Simulation summary

| formula | space group | theory | cell volume per atom [Å³/atom] |
|---|---|---|---|
| LiCuAs2 | P21/c | DFT-r2SCAN | 17.6 |